DFT results

Compound	Symmetry	Method	Result
Cs2MnF4	I4/mmm	HSEsol	shear modulus (VRH average) 15.99 GPa; modulus of elasticity (Hill average) 42.07 GPa; maximum local spin moment 4.400 μ_B; Hill-averaged Poisson ratio 0.315; polycrystalline longitudinal sound velocity 3.470 km s⁻¹; v$_{t}$ (polycrystal) 1.802 km s⁻¹
TaScSr$_{2}$O$_{6}$	P4/mmm	SevenNet-0 (machine-learned potential)	shear modulus (VRH average) 82.38 GPa; modulus of elasticity (Hill average) 208.8 GPa; elastic modulus C$_{11}$ 312.4 GPa; elastic modulus C$_{12}$ 78.14 GPa; elastic modulus C$_{13}$ 74.68 GPa; elastic modulus C$_{33}$ 269.1 GPa
Ga$_{2}$Ti$_{6}$P	P$\bar{6}$2m	PET-OMat-S (machine-learned potential)	shear modulus (VRH average) 67.70 GPa; modulus of elasticity (Hill average) 172.7 GPa; elastic modulus C$_{11}$ 217.6 GPa; elastic modulus C$_{12}$ 78.39 GPa; elastic modulus C$_{13}$ 98.24 GPa; elastic modulus C$_{33}$ 171.0 GPa
MgGeSe$_{2}$	P4/mmm	PET-MAD-S 1.6 (machine-learned potential)	shear modulus (VRH average) 39.59 GPa; modulus of elasticity (Hill average) 97.98 GPa; elastic modulus C$_{11}$ 111.6 GPa; elastic modulus C$_{12}$ 48.21 GPa; elastic modulus C$_{13}$ 26.97 GPa; elastic modulus C$_{33}$ 131.8 GPa
PtRu$_{3}$Zr$_{2}$Si$_{2}$Ge	Amm2	PET-OMat-S (machine-learned potential)	shear modulus (VRH average) 75.91 GPa; modulus of elasticity (Hill average) 201.5 GPa; Hill-averaged Poisson ratio 0.327; polycrystalline longitudinal sound velocity 5.563 km s⁻¹; v$_{t}$ (polycrystal) 2.819 km s⁻¹; Debye temperature from elastic constants 376.2 K
ZrCs$_{2}$ClBr$_{5}$	I4mm	PET-OMat-S (machine-learned potential)	shear modulus (VRH average) 3.50 GPa; modulus of elasticity (Hill average) 9.07 GPa; elastic modulus C$_{11}$ 12.38 GPa; elastic modulus C$_{12}$ 4.14 GPa; elastic modulus C$_{13}$ 5.67 GPa; elastic modulus C$_{33}$ 11.14 GPa
CuTa$_{2}$CS$_{2}$	P3m1	SevenNet-0 (machine-learned potential)	shear modulus (VRH average) 40.41 GPa; modulus of elasticity (Hill average) 111.2 GPa; elastic modulus C$_{11}$ 198.1 GPa; elastic modulus C$_{12}$ 98.69 GPa; elastic modulus C$_{13}$ 132.7 GPa; elastic modulus C$_{33}$ 243.9 GPa
ZrV3N4	Cmmm	MACE-MPA-0 (machine-learned potential)	shear modulus (VRH average) 90.47 GPa; modulus of elasticity (Hill average) 241.2 GPa; Hill-averaged Poisson ratio 0.333; polycrystalline longitudinal sound velocity 7.434 km s⁻¹; v$_{t}$ (polycrystal) 3.717 km s⁻¹; Debye temperature from elastic constants 585.9 K
W3Mo3Pt2	P-4m2	EAM (force field)	shear modulus (VRH average) 34.63 GPa; modulus of elasticity (Hill average) 96.77 GPa; elastic modulus C$_{11}$ 180.6 GPa; elastic modulus C$_{12}$ 145.5 GPa; elastic modulus C$_{13}$ 145.8 GPa; elastic modulus C$_{33}$ 177.8 GPa
Ni$_{4}$PtCoFe$_{6}$	Amm2	EAM (force field)	shear modulus (VRH average) 47.67 GPa; modulus of elasticity (Hill average) 129.1 GPa; Hill-averaged Poisson ratio 0.353; polycrystalline longitudinal sound velocity 4.601 km s⁻¹; v$_{t}$ (polycrystal) 2.191 km s⁻¹; Debye temperature from elastic constants 325.2 K
HfZrGe2O8	C2/m	MACE-MPA-0 (machine-learned potential)	shear modulus (VRH average) 100.3 GPa; modulus of elasticity (Hill average) 256.9 GPa; Hill-averaged Poisson ratio 0.280; polycrystalline longitudinal sound velocity 7.053 km s⁻¹; v$_{t}$ (polycrystal) 3.896 km s⁻¹; Debye temperature from elastic constants 574.8 K
Cu8Ti3	C2/m	SevenNet-0 (machine-learned potential)	shear modulus (VRH average) 14.07 GPa; modulus of elasticity (Hill average) 40.08 GPa; Hill-averaged Poisson ratio 0.424; polycrystalline longitudinal sound velocity 3.759 km s⁻¹; v$_{t}$ (polycrystal) 1.365 km s⁻¹; Debye temperature from elastic constants 196.1 K
Pd$_{6}$MnTi	P4/mmm	PBEsol	shear modulus (VRH average) 80.23 GPa; modulus of elasticity (Hill average) 211.4 GPa; elastic modulus C$_{11}$ 255.1 GPa; elastic modulus C$_{12}$ 160.4 GPa; elastic modulus C$_{13}$ 162.1 GPa; elastic modulus C$_{33}$ 255.2 GPa
HfCdTlKS$_{4}$	I222	PET-OMat-S+D3(BJ) (machine-learned potential)	shear modulus (VRH average) 9.17 GPa; modulus of elasticity (Hill average) 24.84 GPa; Hill-averaged Poisson ratio 0.355; polycrystalline longitudinal sound velocity 2.715 km s⁻¹; v$_{t}$ (polycrystal) 1.287 km s⁻¹; Debye temperature from elastic constants 147.7 K
CuTa	P2$_{1}$/m	PET-OMat-S (machine-learned potential)	shear modulus (VRH average) 48.81 GPa; modulus of elasticity (Hill average) 133.9 GPa; Hill-averaged Poisson ratio 0.371; polycrystalline longitudinal sound velocity 4.212 km s⁻¹; v$_{t}$ (polycrystal) 1.906 km s⁻¹; Debye temperature from elastic constants 258.8 K
Mg$_{2}$Ge$_{2}$NSb$_{3}$	C2	PET-MAD-S 1.6 (machine-learned potential)	shear modulus (VRH average) 21.73 GPa; modulus of elasticity (Hill average) 57.30 GPa; Hill-averaged Poisson ratio 0.318; polycrystalline longitudinal sound velocity 4.107 km s⁻¹; v$_{t}$ (polycrystal) 2.121 km s⁻¹; Debye temperature from elastic constants 243.0 K
CdLiLaAs$_{2}$	P3m1	PET-OMAD-S (machine-learned potential)	shear modulus (VRH average) 32.19 GPa; modulus of elasticity (Hill average) 81.94 GPa; elastic modulus C$_{11}$ 104.2 GPa; elastic modulus C$_{12}$ 39.27 GPa; elastic modulus C$_{13}$ 39.31 GPa; elastic modulus C$_{33}$ 97.44 GPa
Zn$_{6}$AgHf	P4/mmm	PET-MAD-S 1.6 (machine-learned potential)	shear modulus (VRH average) 37.94 GPa; modulus of elasticity (Hill average) 100.5 GPa; elastic modulus C$_{11}$ 150.4 GPa; elastic modulus C$_{12}$ 56.80 GPa; elastic modulus C$_{13}$ 83.10 GPa; elastic modulus C$_{33}$ 113.8 GPa
Nb$_{2}$Ti$_{2}$CN	P3m1	PET-OMAD-S (machine-learned potential)	shear modulus (VRH average) 43.21 GPa; modulus of elasticity (Hill average) 119.4 GPa; elastic modulus C$_{11}$ 326.2 GPa; elastic modulus C$_{12}$ 88.22 GPa; elastic modulus C$_{13}$ 97.95 GPa; elastic modulus C$_{33}$ 297.5 GPa
Os$_{2}$SrO$_{6}$	P6$_{3}$/mcm	PBEsol	shear modulus (VRH average) 31.99 GPa; modulus of elasticity (Hill average) 86.85 GPa; elastic modulus C$_{11}$ 195.0 GPa; elastic modulus C$_{12}$ 132.6 GPa; elastic modulus C$_{13}$ 62.95 GPa; elastic modulus C$_{33}$ 101.5 GPa
Cs2CuSbCl6	Fm-3m	r2SCAN	shear modulus (VRH average) 10.20 GPa; modulus of elasticity (Hill average) 27.87 GPa; elastic modulus C$_{11}$ 51.63 GPa; elastic modulus C$_{12}$ 20.45 GPa; elastic modulus C$_{13}$ 31.05 GPa
RhRb$_{5}$SeO$_{2}$	P4/mmm	r2SCAN	shear modulus (VRH average) 10.75 GPa; modulus of elasticity (Hill average) 27.91 GPa; elastic modulus C$_{11}$ 41.97 GPa; elastic modulus C$_{12}$ 7.36 GPa; elastic modulus C$_{13}$ 13.62 GPa; elastic modulus C$_{33}$ 58.95 GPa
AgMg$_{2}$CaSi	I4mm	SevenNet-0 (machine-learned potential)	shear modulus (VRH average) 16.18 GPa; modulus of elasticity (Hill average) 43.24 GPa; elastic modulus C$_{11}$ 61.42 GPa; elastic modulus C$_{12}$ 30.85 GPa; elastic modulus C$_{13}$ 35.73 GPa; elastic modulus C$_{33}$ 70.24 GPa
HgCd3S3Te	P3m1	r2SCAN	shear modulus (VRH average) 14.95 GPa; modulus of elasticity (Hill average) 41.00 GPa; elastic modulus C$_{11}$ 74.66 GPa; elastic modulus C$_{12}$ 45.39 GPa; elastic modulus C$_{13}$ 38.20 GPa; elastic modulus C$_{33}$ 84.96 GPa
Lu$_{6}$As$_{2}$Sb$_{3}$Bi	C2/m	MACE-MPA-0 (machine-learned potential)	shear modulus (VRH average) 39.81 GPa; modulus of elasticity (Hill average) 99.58 GPa; Hill-averaged Poisson ratio 0.251; polycrystalline longitudinal sound velocity 3.605 km s⁻¹; v$_{t}$ (polycrystal) 2.080 km s⁻¹; Debye temperature from elastic constants 230.1 K
BiRu$_{2}$O$_{6}$	P$\bar{3}$1m	PBEsol	shear modulus (VRH average) 55.32 GPa; modulus of elasticity (Hill average) 146.6 GPa; elastic modulus C$_{11}$ 250.3 GPa; elastic modulus C$_{12}$ 138.2 GPa; elastic modulus C$_{13}$ 111.0 GPa; elastic modulus C$_{33}$ 133.3 GPa
ZnRu$_{4}$Nb$_{3}$	R$\bar{3}$m	PET-OMat-S (machine-learned potential)	shear modulus (VRH average) 70.73 GPa; modulus of elasticity (Hill average) 191.1 GPa; elastic modulus C$_{11}$ 319.8 GPa; elastic modulus C$_{12}$ 161.7 GPa; elastic modulus C$_{13}$ 157.4 GPa; elastic modulus C$_{33}$ 331.2 GPa
Ni$_{2}$Co$_{3}$Ru	Amm2	PET-OMat-S (machine-learned potential)	shear modulus (VRH average) 96.41 GPa; modulus of elasticity (Hill average) 245.6 GPa; Hill-averaged Poisson ratio 0.274; polycrystalline longitudinal sound velocity 5.664 km s⁻¹; v$_{t}$ (polycrystal) 3.162 km s⁻¹; Debye temperature from elastic constants 466.4 K
Ba4Mg3Cu	P4/mmm	PET-OMAD-S (machine-learned potential)	shear modulus (VRH average) 9.71 GPa; modulus of elasticity (Hill average) 24.83 GPa; elastic modulus C$_{11}$ 26.07 GPa; elastic modulus C$_{12}$ 12.43 GPa; elastic modulus C$_{13}$ 15.28 GPa; elastic modulus C$_{33}$ 32.10 GPa
Al$_{2}$WTi$_{2}$	C2/m	PET-OMat-S (machine-learned potential)	shear modulus (VRH average) 61.16 GPa; modulus of elasticity (Hill average) 159.1 GPa; Hill-averaged Poisson ratio 0.301; polycrystalline longitudinal sound velocity 5.587 km s⁻¹; v$_{t}$ (polycrystal) 2.983 km s⁻¹; Debye temperature from elastic constants 392.8 K
Mg$_{2}$Sr$_{3}$P$_{4}$	C2/m	MACE-MPA-0 (machine-learned potential)	shear modulus (VRH average) 29.79 GPa; modulus of elasticity (Hill average) 74.50 GPa; Hill-averaged Poisson ratio 0.250; polycrystalline longitudinal sound velocity 5.233 km s⁻¹; v$_{t}$ (polycrystal) 3.020 km s⁻¹; Debye temperature from elastic constants 343.3 K
K$_{2}$SiH$_{6}$	Fm$\bar{3}$m	r2SCAN	shear modulus (VRH average) 12.94 GPa; modulus of elasticity (Hill average) 32.25 GPa; elastic modulus C$_{11}$ 36.84 GPa; elastic modulus C$_{12}$ 13.34 GPa; elastic modulus C$_{44}$ 13.80 GPa